DFT results

r2SCAN+rVV10 with HSE06 band edges + a polaron self-interaction correction run on ordered Mg0.75Cd0.25Te [P-43m], point defect Gd(Cd), ordered alloy, under the most favorable growth conditions for the defect, Δμ_Gd = -2.64 eV and Δμ_Cd = 0 eV relative to the elemental phases (remark: the guest's 4f shell is frozen; not checked against measurements) finished: formation energy E_f of the defect with charge 0 for a Fermi level at the top of the valence band = 2.25 eV
r2SCAN with HSE06 band edges run on ScAl7N8 [Cm], B on N's site, an ordered alloy, on the 2a site with 4 Al neighbours at a mean 1.94 Å, in the growth that favours it most, with chemical potentials relative to the elements of -0.7 eV for B and -3.05 eV for N (remark: an unsure finite-size correction; the host itself is unstable; the chemical potentials are unsure; not checked against measurements) finished: formation energy E_f of the defect with charge +6 for a Fermi level at the top of the valence band = -4.46 eV
HSE06 run on rutile TiO2, point defect Sr(Ti), Δμ_i = 0 for all elements, relative to the elemental phases (remark: a hybrid suits this metal reservoir poorly; not checked against measurements) finished: formation energy E_f of the defect with charge 0 for a Fermi level at the top of the valence band = 6.41 eV
HSE06 run on ordered Ga0.125Al0.875N [Cm], point defect C(N), chemically ordered alloy, host site 2a with 3 Al/1 Ga coordination, d_avg = 1.91 Å, Δμ = 0 relative to the pure elements (remark: not checked against measurements) finished: formation energy E_f of the defect with charge +3 for a Fermi level at the top of the valence band = 3.83 eV
r2SCAN with HSE06 band edges run on ordered In0.25Al0.75As [P-43m], Al-site vanadium, ordered alloy, under the most favorable growth conditions for the defect, Δμ_V = -1.33 eV and Δμ_Al = -1.25 eV relative to the elemental phases (remark: not checked against measurements) finished: formation energy E_f of the defect with charge +2 for a Fermi level at the top of the valence band = 1.35 eV, formation energy E_f of the defect with charge +1 for a Fermi level at the top of the valence band = 0.98 eV, formation energy E_f of the defect with charge 0 for a Fermi level at the top of the valence band = 1.19 eV, formation energy E_f of the defect with charge -1 for a Fermi level at the top of the valence band = 2.81 eV, formation energy E_f of the defect with charge -2 for a Fermi level at the top of the valence band = 5.43 eV, E_form (E_F at midgap) = 1.19 eV
HSE06 run on C-type Dy2O3, point defect Mg(Dy), at the 8a Wyckoff position, CN = 6 (O), d_avg = 2.28 Å, Δμ_i = 0 for all exchanged species, referenced to the pure elements (remark: the guest's 4f shell is frozen; not checked against measurements) finished: formation energy E_f of the defect with charge +3 for a Fermi level at the top of the valence band = 3.55 eV
r2SCAN with HSE06 band edges run on Aurivillius-phase SrBi2Ta2O9 [Cmc21], point defect Cr(i), growth conditions chosen to minimise the dopant's formation energy, Cr chemical potential -2.76 eV referenced to the element (remark: a lower state may be missing; not checked against measurements) finished: formation energy E_f of the defect with charge +5 for a Fermi level at the top of the valence band = -9.16 eV, formation energy E_f of the defect with charge +4 for a Fermi level at the top of the valence band = -7.32 eV, formation energy E_f of the defect with charge +3 for a Fermi level at the top of the valence band = -5.08 eV, formation energy E_f of the defect with charge +2 for a Fermi level at the top of the valence band = -2.63 eV, formation energy E_f of the defect with charge +1 for a Fermi level at the top of the valence band = 0.52 eV, E_form (E_F at midgap) = 0.21 eV
r2SCAN with HSE06 band edges run on rhombohedral YOF [R-3m], Cr on Y's site, in the growth that favours it most, with chemical potentials relative to the elements of 0 eV for Cr and -3.71 eV for Y (remark: not checked against measurements) finished: formation energy E_f of the defect with charge +3 for a Fermi level at the top of the valence band = -3.34 eV, formation energy E_f of the defect with charge +2 for a Fermi level at the top of the valence band = -2.37 eV, formation energy E_f of the defect with charge +1 for a Fermi level at the top of the valence band = -0.89 eV, formation energy E_f of the defect with charge 0 for a Fermi level at the top of the valence band = 2.20 eV, formation energy E_f of the defect with charge -1 for a Fermi level at the top of the valence band = 6.14 eV, formation energy E_f of the defect with charge -2 for a Fermi level at the top of the valence band = 12.00 eV